[PBE0] NaGaCl3Br (Cm), -2.4% uniaxial strain along [010]: calculated band gap = 6.06 eV
[PET-MAD-S 1.6 (machine-learned potential)] La4CuAg2In (R-3m): formation energy = -0.33 eV/atom
[optB88-vdW] C20H17ClN2O4 (P1), at 4 GPa (remark: doubtful): hole mass (harmonic mean over directions) = 2.572 m_e
[LDA] Nb2WReS8 (Pmm2), on the lattice of Nb2WReSe8: net magnetic moment = 0.00 μB/atom
[PET-OMat-S (machine-learned potential)] Hf3AuN (Pm-3m), +2% biaxial strain in the (110) plane: volume = 17.4 Å³/atom
[WC+SOC] La2Cu2AlInGa4 (Pmm2), -0.75% biaxial strain in the (100) plane: calculated band gap = 0.00 eV
[LAK] Mg5Pt3 (Cmmm): density of states within about 0.2 eV of the Fermi level = 0.287 states/eV per atom
[PBEsol] La2BiAsO4Te2 (Amm2) (remark: without LO-TO splitting): highest zone-center phonon frequency = 533 cm-1
[r2SCAN] CsK2RhO2 (I4/mmm), +2% biaxial strain in the (001) plane: volume = 24.2 Å³/atom
[r2SCAN] Sc3Cu2Li (P4/mmm), on the lattice of Sc3Cu2Zn: mean distance to the nearest neighbour = 2.791 Å, mean distance from the Li site to its 8 nearest neighbours = 2.943 Å
[r2SCAN] IrCu4Ag (P3m1), +2% uniaxial strain along [11-20]: mean transverse strain = -0.759 %
[r2SCAN] HfPtGe (P6_3mc): density = 14.01 g/cm³, mean distance to the nearest neighbour = 2.613 Å, lattice constant a = 4.272 Å, lattice constant c = 6.691 Å, shortest distance from Pt to another atom = 2.567 Å
[LDA] Ba2AlGaSn2H2 (P3m1) (remark: doubtful: it includes the strain energy of another functional's geometry): formation energy = -0.59 eV/atom
[r2SCAN] Sc3CuGa3Ge2 (P-62m): density = 5.934 g/cm³, mean distance to the nearest neighbour = 2.613 Å, lattice constant a = 6.747 Å, lattice constant c = 3.924 Å, mean distance from the Cu site to its 9 nearest neighbours = 2.594 Å
[HSE06+D3(BJ)] C14H4S12 (P-1), at 2 GPa: calculated smallest direct gap = 1.739 eV
[PET-MAD-S 1.6+D3(BJ) (machine-learned potential)] N (C2/c), at 4 GPa: volume = 14.8 Å³/atom